Calculated properties

YGaI4 [C2/m, monoclinic], 2D sheet, N = 3 layers by LDA → hole effective mass m_h* harmonically averaged over directions 0.402 m0
AlSb [F-43m], Pt substituting for Al, 1 in 27 by DD-RSH-CAM (remark: doubtful) → calculated largest gap near E_F 0.507 eV, net spin magnetic moment per cell 3 Bohr magnetons, largest local magnetic moment (spin contribution) 0.601 Bohr magnetons; vs expt.: undoped AlSb (F-43m): band gap = 1.58 eV (indirect)
SiGe3S4 [Cm, monoclinic] by rVV10 → near-Fermi-level density of states (DOS, window half-width ≈ 0.4 eV) 0.082 states/eV per atom, SiS–GeS mixing energy (Cmc21 endmembers as reference) 5.087 meV atom⁻¹
SrIn6Ga2 [P4/mmm, tetragonal], Al_Ga defect, 1 in every 8 substituted by r²SCAN → lattice constant a 4.565 Å, length of lattice vector c 11.04 Å, average distance from the dopant atom to the nearest neighboring atom 2.507 Å, relative change in mean atomic volume 0.052 %
Mg2YIn3 [C2/m, monoclinic], Zn_In defect (next to 4 In, 4 Mg and 4 Y), 1 in every 18 substituted by r²SCAN → ΔE_sub 0.52 eV
MgZn2Te3 [Cc], (010) surface, 6.6 Å film by GGA-PBEsol → electron affinity χ 3.54 eV
(10-10) Mg4Pd2Ag3 surface [P-3m1, trigonal], film 7.8 angstroms in thickness by r²SCAN+D3(BJ)-ATM → calculated energy band gap 0.00 eV
Y2Rh3Si [P6_3/mmc, hexagonal], neutral V_Rh defect, 36-atom cell, chemical potentials of the pure elements by SOGGA (remark: doubtful: it includes the strain energy of another functional's geometry) → formation energy E_f 2.77 eV